We ran revTPSS on Ir3NiSi4 (space group R3, #146) (remark: doubtful: it includes the strain energy of another functional's geometry) and found that its ΔEf is -0.65 eV/atom.
We ran DFT-PBEsol on bcc V (P = 5 GPa) and found that its a-axis length is 2.936 angstrom, its volumetric mass density is 6.685 g/cm3, its average nearest-neighbour interatomic distance is 2.543 angstrom, its distance from vanadium to the closest atom in its first coordination shell is 2.543 angstrom, its longest V bond length in the first coordination shell is 2.543 angstrom and its volumetric strain is -2.402 %. Experiment gives V (bcc, Im-3m) at ambient pressure a = 3.04 Å (298 K) and a density of 5.96 g/cm³ (293 K).
We ran DFT-PBEsol on Ga3As2Sb (space group Imm2, #44) (+0.75% (001) biaxial strain) and found that its elastic strain energy is 0.767 meV/atom and its average in-plane stress (tensile positive) is 0.743 GPa.
When MnFeTe2 (space group P-3m1, #164) ((0001)-plane biaxial strain: +1%, cell clamped out of plane) is calculated with DFT-PBEsol, the average nearest-neighbour interatomic distance is 2.627 angstrom, the distance from manganese to the closest atom in its first coordination shell is 2.606 angstrom and the longest Mn bond length in the first coordination shell is 2.773 angstrom.